Task: estimate the GGA-PBEsol result for cubic BN (F-43m, no. 216) (+3% biaxial strain in the (111) plane).
Answer: a-axis lattice constant 3.674 Å, density ρ 3.326 g cm⁻³, average nearest-neighbour interatomic distance 1.557 Å, shortest N–X distance (X in the first shell) 1.557 Å, longest center-to-vertex distance in the N coordination polyhedron 1.602 Å and (111) out-of-plane strain -0.477 %
Experiment gives unstrained BN (c-BN, F-43m) a = 3.616 Å (298 K, X-ray structural analysis). Experiment gives unstrained BN (cubic (c-BN), F-43m) a density of 3.49 g/cm³.

Q: What does PBE+D3 give for cubic Ag₂S (Pn-3m, no. 224) (remark: doubtful)?
A: The elastic constant C44 is 4.38 GPa and the Hill-averaged Poisson ratio is 0.476.

Task: estimate the vdW-DF result for trigonal BaCd₂Sb₂ (P-3m1, no. 164).
Answer: incompressibility 33 GPa

Task: estimate the r²SCAN result for rutile TiO2 (P42/mnm).
Answer: wavenumber of the lowest-lying optical phonon at the Brillouin zone centre (negative if imaginary) 76.93 cm-1

Task: estimate the r²SCAN result for monoclinic Ag₂VO₃F (C2/c, no. 15).
Answer: computed E_CBM − E_VBM over the mesh k-points only (may exceed the true Eg, taken as 0 if below 0.1 eV) 1.96 eV

Task: estimate the GGA-PBEsol result for A15 V₃Ga.
Answer: density of states at the Fermi energy 2.093 states/eV per atom

Task: estimate the GGA-PBE result for CdZnS2 (P3m1).
Answer: hole effective mass (harmonic mean over directions) 0.398 m₀

Q: What does GFN1-xTB (tight binding) give for monoclinic ZrSi₂N₄ (Cc, no. 9)?
A: The V/N is 12 Å³/atom.